Computed values

Fe2P-type hafnium dioxide
functional: r²SCAN
formation energy: -3.65 eV atom⁻¹
experiment: HfO2 (monoclinic, P21/c): formation enthalpy -1144.7 kJ/mol (298 K)

NiCr2S4 in I41/amd
functional: r²SCAN+rVV10
formation energy: -0.90 eV atom⁻¹

La2PoI4 in C2/m
functional: r²SCAN
formation energy: -1.70 eV atom⁻¹

cubic B1 Hf2 Ir6 in Fm-3m
functional: PBE
formation energy: -0.84 eV atom⁻¹

cubic Fe1 Rh1 Sb1 in F-43m
functional: PBE
formation energy: -0.10 eV atom⁻¹

monoclinic mercury diiodide in C2/m
functional: r²SCAN+D4
formation energy: -0.34 eV atom⁻¹
experiment: HgI2 (tetragonal, P42/nmc): formation enthalpy -0.3641 eV/atom (298 K)

hexagonal Cd1 Cs2 Ge1 in P63/mmc
functional: r²SCAN
formation energy: -0.10 eV atom⁻¹

orthorhombic As1 H1 Si1 in Pna21
functional: r²SCAN
formation energy: 0.11 eV atom⁻¹

Li4Cu2S3 in P2/c, no spin
functional: r²SCAN
formation energy: -0.98 eV atom⁻¹

monoclinic lithium ditellurite in C2/c
functional: r²SCAN+rVV10
formation energy: -1.52 eV atom⁻¹

matlockite-type barium fluoride chloride in P4/nmm
functional: r²SCAN+rVV10
formation energy: -3.71 eV atom⁻¹

rhombohedral Br5 Cu2 Tl3 in R32
functional: r²SCAN+rVV10
formation energy: -0.66 eV atom⁻¹

orthorhombic magnesium manganese(III) oxide in Imma
functional: r²SCAN+U
formation energy: -2.31 eV atom⁻¹

ScNiPb in P-62m
functional: r²SCAN
formation energy: -0.42 eV atom⁻¹

orthorhombic Mn4 Si1 in Immm
functional: r²SCAN
formation energy: -0.13 eV atom⁻¹

triclinic Cr2 H6 Mn1 O12 V3 in P1
functional: r²SCAN+U+rVV10
formation energy: -1.93 eV atom⁻¹